DFT results

With RPBE//rev-vdW-DF2, we obtain for the reaction SiHN(CH3)2* → N(CH3)2* + SiH* on Mo/Si-terminated tetragonal MoSi2(110) (remark: not checked against measurements) a reaction energy (each species adsorbed separately) of 0.03 eV.
With DFT-HSE06, we obtain for a defect pair of a zinc dopant on a tin site and a niobium dopant on a tin site in tetragonal rutile SnO2 (charge +1, spin 1, about C1 symmetry, nucleus: O with 2 Sn at 2.20 to 2.21 Å and 1 Zn at 2.22 Å, 2.88 Å from the atom with the most spin) an isotropic ¹⁷O hyperfine coupling a of -25.3 MHz, an axial ¹⁷O hyperfine coupling b (A∥ = a + 2b) of -66.7 MHz, a quadrupole coupling eQVzz/h of ¹⁷O of -13.7 MHz, a field-gradient asymmetry η of 0.05, a net spin on the atom (in its Voronoi cell) of 0.931 electrons and a net s spin on the atom (in its PAW sphere) of 0.013 electrons.
With DFT (LDA), we obtain for terbium-doped HfO2, monoclinic P21/c polymorph, 18.8% cation-site substitution, 4.69% of O sites vacant as compensation (stress-free, one quasi-random Hf26Tb6O61 cell) (remark: not checked against measurements; 4f levels left out) a theoretical band gap (counting any defect levels) of 3.8 eV.
Calculations on the band of the bend of CH bonded to two C and Hf (mixed with the C-C stretch of CH bonded to two C and Hf; the highest in wavenumber of 6 such; 4 modes per cell) at the reacting site after the step O-H* + HfCp2Cl2 → O-Hf(C5H5)2Cl* + HCl on hydroxylated monoclinic HfO2(-111) with terminal and bridging OH densities of 2.3 and 2.3 nm⁻² respectively (1.3 nm² cell) with r2SCAN+rVV10 (remark: the product may have lower forms) yield a share of the named motion in the band of 59 %.